Simulation summary

Within WC, an atomically thin sheet of WS2 (uniaxial strain εxx = +1.5%, x ∥ shortest lattice vector) is found to have a strain energy per atom of 2.706 meV atom⁻¹ and a 2D uniaxial stress σ (positive in tension) of 2.062 N/m. Within vdW-DF, ordered HgS0.5Te0.5 (P3m1) (+1% (0001) biaxial strain) is found to have a strain energy per atom of 1.198 meV atom⁻¹ and an average in-plane stress (σxx + σyy)/2 (tensile > 0) of 0.587 GPa. Within rigid-ion Morse (force field), ZnTiO3 (Pna21) (-1.5% biaxial strain in the (001) plane) (remark: doubtful) is found to have a strain energy per atom of 4.675 meV atom⁻¹ and an average in-plane stress (σxx + σyy)/2 (tensile > 0) of -5.196 GPa. ZnGeAs2 (R3m) (+3.6% [1-100]/[0001] shear strain) was studied in GGA-PBEsol, where its strain energy per atom equals 2.571 meV atom⁻¹ and its shearing stress equals 1.001 GPa.